Computed values

- 1T-TiTe2: derived from Eliashberg theory (on r2SCAN's linear response, with PBEsol's spin-orbit correction) superconducting thermodynamic critical field B_c at T = 0 K 0 mT